DFT results

With r²SCAN, we obtain for La2Pt5Ge [No. 8] an optical absorption per unit volume of a small spherical particle in water between 400 and 700 nm of 16 μm²/μm³ and an optical absorption per unit volume of a small spherical particle in water between 700 and 1350 nm of 5.8 μm²/μm³.
With r2SCAN+rVV10, we obtain for Ca4P [Pm-3m] an optical absorption per unit volume of a small spherical particle in water between 400 and 700 nm of 32 μm²/μm³ and an optical absorption per unit volume of a small spherical particle in water between 700 and 1350 nm of 12 μm²/μm³.
Calculations on EuPd2Si2 [No. 139] with r²SCAN yield an optical absorption per unit volume of a small spherical particle in water between 400 and 700 nm of 31 μm²/μm³ and an optical absorption per unit volume of a small spherical particle in water between 700 and 1350 nm of 5.6 μm²/μm³.
Calculations on YAgInSn [No. 47] with r²SCAN yield an optical absorption per unit volume of a small spherical particle in water between 400 and 700 nm of 15 μm²/μm³ and an optical absorption per unit volume of a small spherical particle in water between 700 and 1350 nm of 4.3 μm²/μm³.
With r²SCAN, we obtain for Ta3B2S [No. 194] an optical absorption per unit volume of a small spherical particle in water between 400 and 700 nm of 14 μm²/μm³ and an optical absorption per unit volume of a small spherical particle in water between 700 and 1350 nm of 6.3 μm²/μm³.
Calculations on Zr2O [No. 136] with r²SCAN yield an optical absorption per unit volume of a small spherical particle in water between 400 and 700 nm of 13 μm²/μm³ and an optical absorption per unit volume of a small spherical particle in water between 700 and 1350 nm of 6.7 μm²/μm³.
Calculations on Ru5Al4Sn [No. 123] with r²SCAN yield an optical absorption per unit volume of a small spherical particle in water between 400 and 700 nm of 18 μm²/μm³ and an optical absorption per unit volume of a small spherical particle in water between 700 and 1350 nm of 12 μm²/μm³.
Calculations on ScZrRuZn [No. 216] with r²SCAN yield an optical absorption per unit volume of a small spherical particle in water between 400 and 700 nm of 14 μm²/μm³ and an optical absorption per unit volume of a small spherical particle in water between 700 and 1350 nm of 5.9 μm²/μm³.
Calculations on CaOsSi [No. 129] with r²SCAN yield an optical absorption per unit volume of a small spherical particle in water between 400 and 700 nm of 19 μm²/μm³ and an optical absorption per unit volume of a small spherical particle in water between 700 and 1350 nm of 6.4 μm²/μm³.
With r²SCAN, we obtain for Rh5Sn [C2/m] an optical absorption per unit volume of a small spherical particle in water between 400 and 700 nm of 11 μm²/μm³ and an optical absorption per unit volume of a small spherical particle in water between 700 and 1350 nm of 2.5 μm²/μm³.
Calculations on La2MgPt3Zn4 [No. 115] with r²SCAN yield an optical absorption per unit volume of a small spherical particle in water between 400 and 700 nm of 23 μm²/μm³ and an optical absorption per unit volume of a small spherical particle in water between 700 and 1350 nm of 4.5 μm²/μm³.
With r²SCAN, we obtain for Y6Mg5Sn [No. 65] an optical absorption per unit volume of a small spherical particle in water between 400 and 700 nm of 18 μm²/μm³ and an optical absorption per unit volume of a small spherical particle in water between 700 and 1350 nm of 5.1 μm²/μm³.
With r²SCAN, we obtain for SrCaMg6 [Amm2] an optical absorption per unit volume of a small spherical particle in water between 400 and 700 nm of 25 μm²/μm³ and an optical absorption per unit volume of a small spherical particle in water between 700 and 1350 nm of 2.6 μm²/μm³.
With r²SCAN, we obtain for Ru6PdP4 [P-6m2] an optical absorption per unit volume of a small spherical particle in water between 400 and 700 nm of 13 μm²/μm³ and an optical absorption per unit volume of a small spherical particle in water between 700 and 1350 nm of 4.8 μm²/μm³.
Calculations on Sc4RhPt2Zn [No. 166] with r²SCAN yield an optical absorption per unit volume of a small spherical particle in water between 400 and 700 nm of 26 μm²/μm³ and an optical absorption per unit volume of a small spherical particle in water between 700 and 1350 nm of 6.2 μm²/μm³.
With r²SCAN, we obtain for Y2Ga5Al [No. 139] an optical absorption per unit volume of a small spherical particle in water between 400 and 700 nm of 9.7 μm²/μm³ and an optical absorption per unit volume of a small spherical particle in water between 700 and 1350 nm of 3.9 μm²/μm³.